Calculated properties

BiNS2F6 in Cmmm was studied in LDA (remark: doubtful: it relaxed to a cell whose proportions differ from the given one's by over 8%), where its mean electron mass equals 1.21 m_e.
Within GGA-PBEsol, ZnAgPS2O2 in C2 is found to have a mean electron mass of 0.31 m_e.
InAlZnS2Te2 in C2 was studied in PBEsol+D3(BJ), where its mean electron mass equals 0.22 m_e.
wolframite-type iron(III) niobate (+1% (001) biaxial strain) was studied in r²SCAN (remark: doubtful), where its mean electron mass equals 3.56 m_e.
BAl2P2As in P3m1 was studied in HSE12s, where its mean electron mass equals 0.31 m_e.
aluminum sulfide (Al2S3) in Imm2 was studied in WC, where its mean electron mass equals 0.42 m_e.
Within LDA, Ti2Ba3O7 in Imm2 is found to have a mean electron mass of 0.86 m_e.
Within LDA, CaPdO3 in P63/mmc (at 4 GPa) is found to have a mean electron mass of 0.83 m_e.
Experiment gives unstrained Bi2Se3 (R-3m) an electron mass of 0.16 m_e (density-of-states, from transport, extrapolated to band edge). Within GGA-PBEsol, orthorhombic bismuth selenide in Pnma (+1.5% uniaxial strain parallel to [010]) is found to have a mean electron mass of 0.20 m_e.
WMgCd2O6 in P21/c was studied in GGA-PBEsol, where its mean electron mass equals 0.76 m_e.
Within GGA-PBEsol, rhombohedral gallium fluoride is found to have a mean electron mass of 0.50 m_e.
C8H18As2O4 in C2/m (at 2 gigapascals) was studied in r2SCAN+D4, where its mean electron mass equals 3.01 m_e.
Ge4SSe3 in Pm (-2% uniaxial strain parallel to [010]) was studied in mBJ (remark: doubtful), where its mean electron mass equals 0.38 m_e.
C4H12CuN2O4 in P21/c (at 1 gigapascals) was studied in r2SCAN+D3(BJ) (remark: doubtful: two programs disagree under rVV10), where its mean electron mass equals 4.49 m_e.
Al7As4Sb3 in R3 was studied in rVV10, where its mean electron mass equals 0.08 m_e.
Within r²SCAN, Ti2PbBaO6 in Amm2 (remark: doubtful) is found to have a mean electron mass of 0.86 m_e.
Within r2SCAN+rVV10, CaH2Te2 in P-3m1 is found to have a mean electron mass of 0.51 m_e.
Within GGA-PBEsol, Y2ZnPtO6 in C2/m (remark: doubtful) is found to have a mean electron mass of 1.59 m_e.
C7H5Br2NO2 in P-1 (-1% uniaxial strain parallel to [010]) was studied in r2SCAN+rVV10 (remark: doubtful), where its mean electron mass equals 5.13 m_e.
C28H22O2S4 in P21/c (at 1 gigapascals) was studied in rVV10 (remark: doubtful: two programs disagree under rVV10), where its mean electron mass equals 2.23 m_e.
C14H12N2Se4 in P-1 (at 2 gigapascals) was studied in LDA, where its mean electron mass equals 0.73 m_e.
Within HSE06+D3, nitrogen (N) in Immm is found to have a mean electron mass of 2.13 m_e.
COS in R3m (-1% biaxial strain in the (10-10) plane) was studied in rVV10 (remark: doubtful), where its mean electron mass equals 1.38 m_e.
Within r²SCAN, SrSnN2O8 in C2/m is found to have a mean electron mass of 0.64 m_e.
C3H6N10O3 in P1 (at 8 gigapascals) was studied in PBEsol+D3(BJ) (remark: doubtful), where its mean electron mass equals 4.55 m_e.
Within r²SCAN, B6NP5 in Pmm2 (+1.5% biaxial strain in the (001) plane) is found to have a mean electron mass of 0.36 m_e.
Cd3LiKO4 in Cm was studied in GGA-PBEsol, where its mean electron mass equals 0.22 m_e.
RbBrCl2 in R-3m (+2% biaxial strain in the (0001) plane, other dimensions held) was studied in r²SCAN, where its mean electron mass equals 1.16 m_e.
Mg3Be2Se2Te3 in R3m (in the Be2Cd3Se2Te3 lattice) was studied in SCAN, where its mean electron mass equals 0.23 m_e.
Nb3TaN4 in Cm was studied in r²SCAN, where its mean electron mass equals 0.49 m_e.
C22H8S6 in P-1 (at 1 gigapascals) was studied in rVV10 (remark: doubtful: two programs disagree under rVV10), where its mean electron mass equals 7.52 m_e.
Within r²SCAN, Zr2SrBaO6 in Imm2 (-2% uniaxial strain parallel to [100]) is found to have a mean electron mass of 0.66 m_e.